DFT results

When one H2 molecule in amorphous carbon-doped silicon oxide (SiCOH) with a methyl/Si molar ratio of two thirds (represented by Si$_{27}$C$_{18}$O$_{45}$H$_{54}$) (single-cell bottleneck, ring: 13 Si + 13 O, centre to nearest atom of unperturbed glass: 1.39 Å, shortest contact: H–H 2.20 Å) is calculated with PBE0-D3(BJ) on r2SCAN+rVV10 geometries (remark: not checked against measurements; the glass is a bond-switching model), the E$_{a}$ for permeation (highest transition state on the easiest route through the glass vs. the free gas) is 0.15 eV and the diffusion activation energy E$_{D}$ (maximum along the most favourable pathway through the glass, measured from the most stable site) is 0.32 eV.